First-principles data

With r²SCAN+rVV10//rev-vdW-DF2, we obtain for the reaction (CH3)2NNH2* → N(CH3)2* + NH2* on Ir(111) precovered with 1.9 (EtCp) per nm² (1.61 nm² cell) (remark: the same calculation in rev-vdW-DF2 missed its lab check on clean surfaces' barriers; the clean surface's cell may differ in width) an energy of the transition state less that on the clean surface, both relative to the gas of 0.65 eV.

With optB88-vdW//rev-vdW-DF2, we obtain for CH₂C(CH₂)N* dissociation to CH₂CN* and CH₂* on Si-precovered, Si-terminated NiSi₂(111) (15.6 added atoms/nm²) (1.15 nm² cell) (remark: the same calculation in rev-vdW-DF2 missed its lab check on clean surfaces' barriers; the surface itself rearranges; the barrier may be too low, as DFT didn't follow the whole path) an energy of the transition state less that on the clean surface, both relative to the gas of 0.04 eV.

Calculations on the reaction Rh(acac)(cod)* → Rh(cod)* + acac* on Rh(111) precovered with 5.1 O per nm² (1.57 nm² cell, acac: acetylacetonate, cod: 1,5-cyclooctadiene) with rev-vdW-DF2 (remark: this method missed its lab check on clean surfaces' barriers; DFT didn't follow the whole path; the clean surface's value is doubtful) yield an energy of the transition state less that on the clean surface, both relative to the gas of 0.81 eV.

Calculations on the reaction MoO2(acac)2* → MoO2(acac)* + acac* on Mo(110) precovered with 24.0 B per nm² (1.75 nm² cell, acac: acetylacetonate) with optB88-vdW//rev-vdW-DF2 (remark: the same calculation in rev-vdW-DF2 missed its lab check on clean surfaces' barriers; the search may have missed a lower arrangement of the layer; the saddle is mainly another motion than the bond's breaking; it binds differently on the clean surface) yield an energy of the transition state less that on the clean surface, both relative to the gas of 3.97 eV.

Calculations on the surface reaction SiH₂Cl₂(a) → SiH₂Cl(a) + Cl(a) on the Si termination of Mo₃Si(110) in the presence of 8.9 preadsorbed Si atoms per nm² (1.35 nm² cell) with rev-vdW-DF2 (remark: this method missed its lab check on clean surfaces' barriers; it binds differently on the clean surface) yield an energy of the transition state less that on the clean surface, both relative to the gas of 1.43 eV.

With RPBE//rev-vdW-DF2, we obtain for the reaction Ru(CH2CHCH2)2(cod)* → Ru(CH2CHCH2)(CH2CHCH)(cod)* + H* on Ru(0001) precovered with 7.5 CO per nm² (1.59 nm² cell, cod: 1,5-cyclooctadiene) (remark: the clean surface's value is doubtful) an energy of the transition state less that on the clean surface, both relative to the gas of 1.72 eV.

With optB88-vdW//rev-vdW-DF2, we obtain for the reaction SiH3Cl* → SiH2Cl* + H* on Si-terminated CoSi2(111) precovered with 2.7 Me-amd per nm² (1.49 nm² cell, Me-amd: N,N'-dimethylacetamidinate) (remark: the same calculation in rev-vdW-DF2 missed its lab check on clean surfaces' barriers; the layer has a lower arrangement that the search missed; the clean surface's cell may differ in width; DFT didn't follow the whole path; the clean surface's value is doubtful; it binds differently on the clean surface) an energy of the transition state less that on the clean surface, both relative to the gas of -0.40 eV.